DFT results

AlRuTi (Amm2) / r2SCAN / lattice constant a: 7.997 Å / lattice constant b: 5.223 Å / lattice constant c: 8.818 Å / density: 6.345 g/cm³ / mean distance to the nearest neighbour: 2.583 Å
CoRu$_{5}$Nb$_{2}$ (Pmmm) / r2SCAN / lattice constant a: 3.833 Å / lattice constant b: 3.840 Å / lattice constant c: 7.660 Å / density: 11.04 g/cm³ / mean distance to the nearest neighbour: 2.683 Å